Simulation summary

compound & space group & theory & remark & average distance from the Cu site to its 6 nearest neighbors [angstrom] \\
\hline
copper(II) molybdate & P2/c & r2SCAN & - & 2.080 \\
CuTa$_6$C$_3$S$_6$ & C2/m & PBEsol & - & 2.424 \\
CuV2S6 & C2/m & rev-vdW-DF2 & - & 2.440 \\
copper(II) pyrophosphate & P2$_1$/c & r2SCAN & - & 2.147 \\
TlCuRb$_2$F$_6$ & Fm$\bar{3}$m & r2SCAN & doubtful & 2.009 \\